{"compound": "In2Sb2S3Te3", "space_group": "Pm, No. 6", "system": "sheet, 2 layers", "method": "MGGAC", "calculated E_gap [eV]": 0.00}
{"compound": "Al7P4As3", "space_group": "C2", "system": "Sn substituting for P (site 2 of 2), 1 in 8", "method": "r2SCAN", "ΔE_sub [eV]": 3.18}
{"compound": "InAl7N8", "space_group": "Pm, No. 6", "method": "RS-DDH", "calculated largest energy gap near the Fermi level [eV]": 4.464, "calculated HOMO-LUMO energy gap ΔEHL [eV]": 4.464}
{"compound": "LaPd2Sn2", "space_group": "C2/m, No. 12", "method": "HSE06", "remark": "doubtful: it includes the strain energy of another functional's geometry", "ΔHf [eV atom⁻¹]": -0.96}
{"compound": "(1 1 0)-oriented Co4PdNi surface", "space_group": "Amm2, No. 38", "system": "6.4 Å film", "method": "r2SCAN", "workfunction [eV]": 4.58}
{"compound": "Y2Ru3RhSi4", "space_group": "P-4m2, No. 115", "system": "neutral silicon interstitial (Si_{i}), 30-atom cell", "method": "r2SCAN", "density of states within about 0.4 eV of the Fermi energy [states/eV per atom]": 0.400}
{"compound": "CaYNi4Si4", "space_group": "Cmmm, No. 65", "system": "palladium-for-nickel substitution (PdNi), 1 in 12", "method": "PBEsol", "ΔE_sub [eV]": -0.18}
{"compound": "PtPd2Cu9", "space_group": "P4/mmm, No. 123", "system": "neutral missing copper atom (VCu) (site 4 of 4), 48-atom cell", "method": "r2SCAN", "density of states within about 0.4 eV of the Fermi energy [states/eV per atom]": 0.385}
{"compound": "Si11C", "space_group": "P-4m2, No. 115", "method": "r2SCAN", "density of states within about 0.4 eV of the Fermi energy [states/eV per atom]": 0.044}
{"compound": "ZrPt7Ge2", "space_group": "I4/mmm", "method": "PBEsol", "C33 [GPa]": 269.7, "C44 [GPa]": 79.09, "polycrystalline Poisson's ratio ν (Hill average)": 0.346, "speed of sound (longitudinal, polycrystalline) [km s⁻¹]": 4.405, "transverse elastic wave velocity in the polycrystal [km s⁻¹]": 2.140, "Debye temperature from elastic constants [K]": 282.8}
{"compound": "LuCuO3", "space_group": "Pnma", "system": "(100) surface, 12.2 Å film", "method": "HSE06", "electron affinity [eV]": 5.21}
{"compound": "In2Al2N3P", "space_group": "P3m1", "system": "(11-20) surface, 8.5 Å film", "method": "r2SCAN", "E_vac − E_VBM [eV]": 4.72}